Calculated properties

| formula | space group | system | method | avg. transverse strain εT [%] |
|---|---|---|---|---|
| RuNb | P4/mmm | +0.5% [110] uniaxial strain | PBEsol | -0.192 |